Within r2SCAN, LaAg2In in Fm-3m is found to have a bulk modulus of 72 GPa.
CuTa2O6 in Imm2 was studied in r2SCAN+U, where its principal component of the electric field gradient at the copper site equals -21.5 ×10²¹ V/m², its EFG asymmetry parameter η at the Cu site equals 0.01, its modulus of the copper nuclear quadrupole coupling e²Qq/h equals 114 MHz, its position of the highest-frequency peak in the copper NQR spectrum equals 57.1 MHz, its principal component of the electric field gradient at the tantalum site equals 16.8 ×10²¹ V/m² and its EFG asymmetry parameter η at the Ta site equals 0.23.
Pd4Zn2GaSn in P4/mmm was studied in r2SCAN, where its Pd 4d partial density of states at the Fermi level per eV per Pd atom equals 0.26, its Zn 3d partial density of states at the Fermi level per eV per Zn atom equals 0.009, its Ga 4s partial density of states at the Fermi level per eV per Ga atom equals 0.070, its Ga 4p partial density of states at the Fermi level per eV per Ga atom equals 0.53, its Sn 5s partial density of states at the Fermi level per eV per Sn atom equals 0.097 and its Sn 5p partial density of states at the Fermi level per eV per Sn atom equals 0.52.
Within r2SCAN shifted to the HSE06 gap + SOC, K2PbZrTe4 in P2/m is found to have a long-wavelength refractive index of 3.22, an ε_inf of 10.3, a real refractive index (589 nm) of 2.67, a long-wavelength birefringence of 0.784, a 589 nm birefringence of 0.619 and a direct-transition absorption onset at α = 1 × 10⁴ cm⁻¹ of 0.93 eV.